Computed values

Within r2SCAN+SOC, the neutral Nb vacancy (VNb) (next to 1 Ge and 13 Nb) in Nb8Ge (Fmmm) (36-atom supercell) is found to have a density of states within about 0.4 eV of the Fermi level of 0.961 states/eV per atom. the ReAl12(001) surface (Im-3) (film 11.2 angstroms in thickness) was studied in HSE06, where its calculated band gap equals 0.0 eV. Within SCAN, Cs3RbPb4Br12 (Im-3m) (remark: doubtful: it includes the strain energy of another functional's geometry) is found to have an energy of mixing from CsPbBr3 and RbPbBr3 in the Pm-3m structure of -0.101 meV/atom. Within HSE06, the LiO2(001) surface (Pa-3) (film 12.0 angstroms in thickness) is found to have a density of states within about 0.2 eV of the Fermi level of 0.245 states/eV per atom. chalcopyrite CdGeP2 (I-42d) was studied in LDA, where its formation energy equals -0.1 eV/atom. As measured, it has a formation enthalpy of -97.2 kJ/mol. IrCo2 (C2/m) was studied in SevenNet-l3i5 (machine-learned potential) (remark: without LO-TO splitting), where its highest zone-center phonon frequency equals 301 cm-1. TaPd6Cu5 (Cmmm) was studied in r2SCAN, where its volume equals 14 Å³/atom. Within MACE-MPA-0 (machine-learned potential), Rh3CuGa4 (I4/mmm) (remark: doubtful: it relaxed to a cell whose proportions differ from the given one's by over 8%) is found to have a bulk modulus of 157 GPa. Within vdW-DF-cx, the (11-20) surface of InGaP2 (P3m1) (6.0 Å film) is found to have an electron affinity of 4.3 eV. Within PBEsol, Nb on the W site (NbW) (6-fold site) in a sheet of WSTe (sublattice concentration 1/12) (remark: doubtful) is found to have a work function of 5.0 eV. Ag on the Rh site (AgRh) (site 2 of 3) in IrRh5Pt4 (P4/mmm) (20% Ag substitution) was studied in PBEsol, where its density of states within about 0.4 eV of the Fermi level equals 1.284 states/eV per atom. the TiNbSi4(100) surface (C2/m) (film 6.8 angstroms in thickness) was studied in PBEsol, where its density of states within about 0.2 eV of the Fermi level equals 0.544 states/eV per atom. ScTiO (P4/nmm) was studied in r2SCAN, where its density of states within about 0.2 eV of the Fermi level equals 0.722 states/eV per atom. Within HSE06, a neutral Y interstitial in Y6UO12 (R-3) (38-atom cell, from the pure elements) (remark: doubtful: it includes the strain energy of another functional's geometry) is found to have a formation energy of -0.5 eV. Within LDA, PuPt2 (Fd-3m) is found to have a density of states within about 0.4 eV of the Fermi level of 2.242 states/eV per atom, a spin polarisation near the Fermi level of 80.16 % and a largest spin moment on one atom of 4.925 μB. Within HSE12, Ge on the Al site (GeAl) in In5AlN5As (P3m1) (sublattice concentration 1/4) (remark: doubtful) is found to have a net spin moment of the cell of 1 μB. The (11-20) surface of Hf4Sb2AsP (P-3m1) (7.6 Å film) was studied in HSE06 (remark: doubtful: it includes the strain energy of another functional's geometry), where its surface energy equals 1.6 J/m2. A neutral Mg-on-Ni antisite defect (MgNi) in MgNi4As2 (P42/mnm) (28-atom supercell) was studied in r2SCAN, where its density of states within about 0.4 eV of the Fermi level equals 0.579 states/eV per atom. CsPdO6I (P312) was studied in HSE06, where its lattice constant a equals 5.134 Å, its lattice constant c equals 6.885 Å, its density equals 4.884 g/cm³, its mean distance to the nearest neighbour equals 2.028 Å and its shortest distance between two atoms equals 1.887 Å. Pd on the Ta site (PdTa) in rock-salt TaC (sublattice concentration 1/16) was studied in SevenNet-0 (machine-learned potential), where its substitution energy equals 3.5 eV. In2GaTe2Se (I4mm) was studied in SevenNet-0 (machine-learned potential), where its shear modulus (Hill average) equals 10.75 GPa, its Young's modulus (Hill average) equals 28.84 GPa, its elastic constant C11 equals 60.37 GPa, its elastic constant C12 equals 35.86 GPa, its elastic constant C13 equals 23.12 GPa and its elastic constant C33 equals 26.40 GPa. Within r2SCAN+rVV10, Y3NiZn2Al3 (P-62m) is found to have a density of states within about 0.4 eV of the Fermi level of 0.590 states/eV per atom. Within TPSS, the neutral Hf vacancy (VHf) (13-fold site) in Hf6RuAl2 (P-62m) (27-atom simulation cell, with respect to the elemental phases) (remark: doubtful: it includes the strain energy of another functional's geometry) is found to have a formation energy of 3.4 eV. NbFeIrNi (Pmmm) was studied in r2SCAN+rVV10, where its density of states within about 0.4 eV of the Fermi level equals 0.471 states/eV per atom, its spin polarisation near the Fermi level equals -42.33 % and its largest spin moment on one atom equals 2.458 μB.